| Compound | Symmetry | Case | Theory | Remark | Result |
|---|---|---|---|---|---|
| Al7BN8 | Cm | As_i, ordered alloy, elemental reference states for all atomic chemical potentials | DFT-HSE06 | a lower state may be missing; not checked against measurements | defect formation energy with EF halfway between the VBM and CBM 5.06 eV; charge-state +1 formation energy (EF at the VB maximum) 2.54 eV |
| ordered In0.25Al0.75As | P-43m | W_In, ordered alloy, elemental reference states for all atomic chemical potentials | rev-vdW-DF2 with HSE06 band edges | not checked against measurements | defect formation energy with EF halfway between the VBM and CBM 3.47 eV; preferred defect charge q with the electron chemical potential at mid-gap 1 e |
| trigonal yttrium oxyfluoride | - | Sr_Y, atoms exchanged with reservoirs of the pure elements | r2SCAN with HSE06 band edges | not checked against measurements | defect formation energy with EF halfway between the VBM and CBM 2.49 eV; preferred defect charge q with the electron chemical potential at mid-gap -1 e |
| rhombohedral LAO | - | N_O, atoms exchanged with reservoirs of the pure elements | rev-vdW-DF2 with HSE06 band edges | not checked against measurements | defect formation energy with EF halfway between the VBM and CBM 4.77 eV; preferred defect charge q with the electron chemical potential at mid-gap -1 e |
| ferroelectric lithium tantalate | R3c | Sc_Ta, atoms exchanged with reservoirs of the pure elements | rev-vdW-DF2 with HSE06 band edges | not checked against measurements | defect formation energy with EF halfway between the VBM and CBM 1.02 eV; preferred defect charge q with the electron chemical potential at mid-gap -2 e |
| alpha-GeSe | Pnma | Ca on Ge's site, with the pure elements as reservoirs | r2SCAN+rVV10 with HSE06 band edges | not checked against measurements | defect formation energy with EF halfway between the VBM and CBM -3.58 eV; preferred defect charge q with the electron chemical potential at mid-gap 0.00 e |
| ordered InAs0.25P0.75 | P-43m | Li_i, ordered alloy, elemental reference states for all atomic chemical potentials | rev-vdW-DF2 with HSE06 band edges | a lower state may be missing; not checked against measurements | defect formation energy with EF halfway between the VBM and CBM -0.89 eV; preferred defect charge q with the electron chemical potential at mid-gap 1 e |
| alpha-quartz germania | - | Co_Ge, atoms exchanged with reservoirs of the pure elements | r2SCAN with HSE06 band edges | not checked against measurements | defect formation energy with EF halfway between the VBM and CBM 3.31 eV; preferred defect charge q with the electron chemical potential at mid-gap 0.00 e |
| Al2SbAs | P-4m2 | Cr on Al's site, an ordered alloy, with the pure elements as reservoirs | rev-vdW-DF2 with HSE06 band edges | not checked against measurements | defect formation energy with EF halfway between the VBM and CBM 1.91 eV; preferred defect charge q with the electron chemical potential at mid-gap 0.00 e |
| Ge4Se3S | P-1 | Te on S's site, an ordered alloy, with the pure elements as reservoirs | rev-vdW-DF2 with HSE06 band edges | not checked against measurements | defect formation energy with EF halfway between the VBM and CBM 0.65 eV; preferred defect charge q with the electron chemical potential at mid-gap 0.00 e |
| InAl3P4 | P-43m | interstitial Na, an ordered alloy, with the pure elements as reservoirs | DFT-HSE06 | a lower state may be missing; not checked against measurements | defect formation energy with EF halfway between the VBM and CBM 0.93 eV; preferred defect charge q with the electron chemical potential at mid-gap 1 e; charge-state +1 formation energy (EF at the VB maximum) -0.27 eV |
| sphalerite zinc selenide | - | Bi_Zn, atoms exchanged with reservoirs of the pure elements | DFT-HSE06 | not checked against measurements | defect formation energy with EF halfway between the VBM and CBM 2.53 eV; preferred defect charge q with the electron chemical potential at mid-gap 1 e; charge-state +1 formation energy (EF at the VB maximum) 1.32 eV; charge-state 0 formation energy (EF at the VB maximum) 3.37 eV |
| ordered In0.5Al0.5P | P-4m2 | La_Al, atoms exchanged with reservoirs of the pure elements | rev-vdW-DF2 with HSE06 band edges | not converged with the cell's size; not checked against measurements | defect formation energy with EF halfway between the VBM and CBM 0.33 eV; preferred defect charge q with the electron chemical potential at mid-gap 0.00 e |
| ordered Mg0.5Zn0.5Se | P-4m2 | W_Zn, ordered alloy, elemental reference states for all atomic chemical potentials | DFT-HSE06 | a hybrid suits this metal reservoir poorly; not checked against measurements | defect formation energy with EF halfway between the VBM and CBM 4.19 eV; preferred defect charge q with the electron chemical potential at mid-gap 1 e; charge-state +2 formation energy (EF at the VB maximum) 1.40 eV; charge-state +1 formation energy (EF at the VB maximum) 2.71 eV; charge-state 0 formation energy (EF at the VB maximum) 4.79 eV; charge-state -1 formation energy (EF at the VB maximum) 7.58 eV |
| ordered Ga0.5Al0.5Sb | P-4m2 | Na_i, ordered alloy, elemental reference states for all atomic chemical potentials | DFT-HSE06 | a lower state may be missing; not checked against measurements | defect formation energy with EF halfway between the VBM and CBM 0.25 eV; preferred defect charge q with the electron chemical potential at mid-gap 1 e; charge-state +1 formation energy (EF at the VB maximum) -0.30 eV |
| ordered Ga0.75Al0.25P | P-43m | Fe_Al, ordered alloy, elemental reference states for all atomic chemical potentials | r2SCAN with HSE06 band edges | not checked against measurements | defect formation energy with EF halfway between the VBM and CBM 2.00 eV; preferred defect charge q with the electron chemical potential at mid-gap -1 e |